{"formula": "trigonal NbSn₃Se₇Te", "sg": "P3m1", "xc": "rev-vdW-DF2", "ΔHf [eV per atom]": -0.3}